compound, space group, method, softest optical mode frequency at q = 0 (negative if unstable) [cm^-1]
SnTiZr, No. 139, PET-OMat-S (machine-learned potential), 87.61
BaAuO2, R-3m, PBEsol, 88.90